Simulation summary

| crystal | space group | system | method | electronic DOS in a window of about ±0.4 eV centered on the Fermi energy [states/eV per atom] | energy relative to the unstrained structure [meV/atom] | uniaxial stress (tension positive) [GPa] |
|---|---|---|---|---|---|---|
| RhNiPt<sub>2</sub>Al<sub>4</sub> | Imm2 | [010] axis strained uniaxially by -0.8% | DFT (r2SCAN) | 0.402 | 0.097 | -0.233 |